According to DFT (r2SCAN), a ruthenium-on-cobalt substitution in A15 V3Co (1 in 8) has a cell parameter a of 4.633 Å, a doped-site bond distance d_avg, averaged over the 12 nearest neighbours of 2.619 Å and a relative change in volume per atom of 1.154 %.
According to DFT (r2SCAN), Ta2NbCN2 (space group Cm) has a cell parameter a of 7.711 Å, a b lattice parameter of 2.981 Å and a lattice constant c of 11.79 Å.
According to r2SCAN+D3(BJ), Ge substituting for Te in PtTe (space group R-3m) (1 in 14) has a cell parameter a of 3.960 Å, a lattice constant c of 20.10 Å, a doped-site bond distance d_avg, averaged over the 3 nearest neighbours of 2.398 Å and a relative change in volume per atom of -0.191 %.
At the DFT (r2SCAN) level, Li2LaYTe4 (space group P2/m) shows a cell parameter a of 7.549 Å, a b lattice parameter of 4.457 Å and a lattice constant c of 7.726 Å.
At the DFT (r2SCAN) level, Au12AgIn3 (space group Amm2) shows a cell parameter a of 5.769 Å, a b lattice parameter of 9.694 Å and a lattice constant c of 10.38 Å.
According to DFT (r2SCAN), an iron-on-zinc substitution (site 3 of 3) in MgZn6O7 (space group I-4m2) (16.7% Fe) has a cell parameter a of 3.245 Å, a lattice constant c of 31.64 Å, a doped-site bond distance d_avg, averaged over the 4 nearest neighbours of 1.979 Å and a relative change in volume per atom of 0.854 %.
At the DFT (r2SCAN) level, a beryllium-on-germanium substitution in Ag2GeS3 (space group Cm) (1 in 6) shows a cell parameter a of 6.994 Å, a b lattice parameter of 11.62 Å, a lattice constant c of 6.443 Å, a doped-site bond distance d_avg, averaged over the 4 nearest neighbours of 2.117 Å and a relative change in volume per atom of -2.471 %.
According to DFT (r2SCAN), WNbV2C3 (space group Cm) has a cell parameter a of 5.177 Å, a b lattice parameter of 2.990 Å, a lattice constant c of 9.889 Å, a volumetric mass density of 9.137 g/cm3, an avg. NN distance r_NN of 2.083 Å and an avg. distance from V to its 3 NNs of 2.046 Å.
According to DFT (r2SCAN), ZnIrF6 (space group R-3) has a cell parameter a of 4.997 Å and a lattice constant c of 13.79 Å.
At the r2SCAN+rVV10 level, an iron-on-molybdenum substitution (site 3 of 3) in TaMo3Se8 (space group Pm) (1 in 6) shows a cell parameter a of 6.773 Å, a b lattice parameter of 3.331 Å, a lattice constant c of 11.57 Å, a doped-site bond distance d_avg, averaged over the 6 nearest neighbours of 2.428 Å and a relative change in volume per atom of -0.492 %.
According to DFT (r2SCAN), LaNi2Si2 (space group P4/nmm) has a cell parameter a of 4.071 Å, a lattice constant c of 9.704 Å, a volumetric mass density of 6.452 g/cm3, an avg. NN distance r_NN of 2.508 Å and a shortest interatomic distance of 2.351 Å.
At the DFT (r2SCAN) level, a tin-on-antimony substitution (site 1 of 4) in a sheet of Sb4Se3Te3 (25% Sn) shows a cell parameter a of 4.156 Å, a b lattice parameter of 7.206 Å, a height difference Δz between the highest and lowest atoms of 7.152 Å, a doped-site bond distance d_avg, averaged over the 6 nearest neighbours of 2.937 Å and a relative variation of the area per atom of -0.437 %.
According to DFT (r2SCAN), a silver-on-mercury substitution in Mg3HgSe4 (space group Pmn21) (1 in 4) has a cell parameter a of 8.386 Å, a b lattice parameter of 7.398 Å, a lattice constant c of 6.945 Å, a doped-site bond distance d_avg, averaged over the 4 nearest neighbours of 2.640 Å and a relative change in volume per atom of -0.485 %.
According to DFT (r2SCAN), a tantalum-on-zirconium substitution in Zr2FePd9 (space group P4/mmm) (1 in 4) has a cell parameter a of 3.948 Å, a lattice constant c of 11.82 Å, a doped-site bond distance d_avg, averaged over the 12 nearest neighbours of 2.776 Å and a relative change in volume per atom of -0.821 %.
At the DFT (PBEsol) level, MnPd4Al5 (space group P4/mmm) shows a cell parameter a of 3.007 Å, a lattice constant c of 15.12 Å, a volumetric mass density of 7.475 g/cm3, an avg. NN distance r_NN of 2.589 Å and a shortest interatomic distance of 2.523 Å.
According to hybrid DFT (HSE06), Lu substituting for La in CsLaSTe (space group R3m) (1 in 13) has a cell parameter a of 4.496 Å, a lattice constant c of 25.58 Å, a doped-site bond distance d_avg, averaged over the 6 nearest neighbours of 2.936 Å and a relative change in volume per atom of -1.003 %.
At the DFT (r2SCAN) level, CuAlGe (space group F-43m) shows a cell parameter a of 5.747 Å.
According to DFT (r2SCAN), Bi substituting for Ge in ZnAl2GeN4 (space group I-42m) (1 in 5) has a cell parameter a of 4.491 Å, a lattice constant c of 8.887 Å, a doped-site bond distance d_avg, averaged over the 4 nearest neighbours of 2.185 Å and a relative change in volume per atom of 3.200 %.
At the DFT (r2SCAN) level, Pd2NiF8 (space group C2/m) (remark: not the ground state) shows a cell parameter a of 8.955 Å, a b lattice parameter of 6.577 Å, a lattice constant c of 4.509 Å, a volumetric mass density of 5.305 g/cm3, an avg. NN distance r_NN of 1.947 Å and a cell angle beta (conventional cell) of 93.38 °.
According to DFT (r2SCAN), Ga7AlP3As5 (space group Cm) has a cell parameter a of 13.10 Å, a b lattice parameter of 3.953 Å and a lattice constant c of 13.68 Å.
At the DFT (r2SCAN) level, a boron-on-nitrogen substitution in ZrTa2N (space group P4/nmm) (1 in 8) shows a cell parameter a of 3.331 Å, a lattice constant c of 11.22 Å, a doped-site bond distance d_avg, averaged over the 6 nearest neighbours of 2.323 Å and a relative change in volume per atom of 1.039 %.
According to r2SCAN+D3(BJ), HfZrS4 (space group C2/c) has a cell parameter a of 11.72 Å, a b lattice parameter of 7.301 Å and a lattice constant c of 6.321 Å.
According to DFT (r2SCAN), Pt6PbAl (space group P4/mmm) has a cell parameter a of 3.991 Å, a lattice constant c of 8.038 Å, a volumetric mass density of 18.22 g/cm3, an avg. NN distance r_NN of 2.746 Å and an avg. distance from Pb to its 12 NNs of 2.906 Å.
At the DFT (r2SCAN) level, a hafnium-on-titanium substitution in Ti8Co2PdSb4 (space group C2) (1 in 16) shows a cell parameter a of 11.51 Å, a b lattice parameter of 10.35 Å, a lattice constant c of 4.947 Å, a doped-site bond distance d_avg, averaged over the 2 nearest neighbours of 2.620 Å and a relative change in volume per atom of 1.049 %.
At the r2SCAN+rVV10 level, a cadmium-on-antimony substitution in Sb2Se2Te (space group R-3m) (1 in 14) shows a cell parameter a of 4.100 Å, a lattice constant c of 29.43 Å, a doped-site bond distance d_avg, averaged over the 6 nearest neighbours of 2.983 Å and a relative change in volume per atom of -1.062 %.
At the DFT (r2SCAN) level, a platinum-on-gallium substitution in chalcopyrite AgGaS2 (1 in 8) shows a cell parameter a of 5.722 Å, a lattice constant c of 10.51 Å, a doped-site bond distance d_avg, averaged over the 4 nearest neighbours of 2.335 Å and a relative change in volume per atom of 0.066 %.
According to DFT (r2SCAN), MgPb2S2Se (space group P-3m1) has a cell parameter a of 4.067 Å and a lattice constant c of 10.25 Å.
At the hybrid DFT (HSE06) level, Li2O (space group Fm-3m) shows a cell parameter a of 4.572 Å. In experiments on Li2O (Fm-3m), a = 4.628 Å (antifluorite).
According to hybrid DFT (HSE06), an ultrathin sheet of ThNI has a cell parameter a of 4.099 Å and a height difference Δz between the highest and lowest atoms of 6.272 Å.
According to DFT (PBEsol), Pb5CdSe3Te3 (space group P1) has a cell parameter a of 4.378 Å, a b lattice parameter of 7.594 Å and a lattice constant c of 11.58 Å.
At the DFT (r2SCAN) level, Sc substituting for Ta in Ta3W2Mo3 (space group R-3m) (1 in 12) shows a cell parameter a of 9.080 Å, a lattice constant c of 5.536 Å, a doped-site bond distance d_avg, averaged over the 8 nearest neighbours of 2.806 Å and a relative change in volume per atom of 0.234 %.
According to DFT (r2SCAN), a manganese-on-iron substitution (site 2 of 5) in Fe5Co2Ni (space group R3m) (1 in 20) has a cell parameter a of 4.020 Å, a lattice constant c of 19.76 Å, a doped-site bond distance d_avg, averaged over the 8 nearest neighbours of 2.497 Å and a relative change in volume per atom of 0.559 %.